TiOBr (space group Pmmn); r2SCAN+D4 (remark: in its own antiferromagnetic order); net magnetic moment μ 0.00 μ_B/atom
Gd2O3 (space group Ia-3); r2SCAN+rVV10; net magnetic moment μ 0.00 μ_B/atom
W5Si3-type Cr5Si3; LDA; net magnetic moment μ 0.00 μ_B/atom
AuBe5-type ZrNi5 (space group F-43m); MS2; net magnetic moment μ 0.30 μ_B/atom
MoI2 (space group Cmce); r2SCAN+D4; net magnetic moment μ 0.00 μ_B/atom
Mn2ZnAs2 (space group P-3m1); revPBE (remark: in its own antiferromagnetic order); net magnetic moment μ 0.00 μ_B/atom
tetragonal Heusler Rh2FeSn; AM05; net magnetic moment μ 0.94 μ_B/atom [experiment: saturation moment per atom 0.925 μB (tetragonally distorted Heusler, 4.2 K)]
cubic Laves phase LaRu2; r²SCAN (remark: in its own antiferromagnetic order); net magnetic moment μ 0.00 μ_B/atom
jamesonite Pb4FeSb6S14; optB86b-vdW; net magnetic moment μ 0.00 μ_B/atom
CrBr3 (space group R-3); LDA; net magnetic moment μ 0.75 μ_B/atom [experiment: saturation moment per atom 0.75 μB (BiI3 type, saturation magnetization, easy axis c)]
PbTaSe2 (space group P-6m2); r2SCAN+D4; net magnetic moment μ 0.00 μ_B/atom
cubic perovskite TlMnCl3 (space group Pm-3m); vdW-DF-cx (remark: in its own antiferromagnetic order); net magnetic moment μ 0.00 μ_B/atom